First-principles data

- short-circuited Ti(0001)/wurtzite Al0.86B0.14N(0001)/Ti(0001) capacitor, thickness 8 cation planes, ordered alloy with minority-cation zigzag chains, hcp Ti at the film's in-plane lattice, single-domain, layers numbered from the interface with negative bound charge (P pointing away from it): r2SCAN+rVV10 (remark: not checked against measurements; an electrode reconstructed; an interface reacted) out-of-plane polar cation-anion offset in cation plane 7 0.56 Å, out-of-plane polar cation-anion offset in cation plane 8 -0.38 Å